DFT results

* substitutional carbon (C_O) with additional hydrogen near the a-SiO2/a-InGaZnO4 heterointerface, 2.2 angstroms inside the InGaZnO4 (amorphous) from interface 2: TASK (remark: one site in one model; a metastable level in HSE06; the glass itself may hold the carrier; the same calculation in HSE06 missed its lab check) thermodynamic transition level ε(0/-1) relative to the valence band maximum of amorphous InGaZnO4 1.57 eV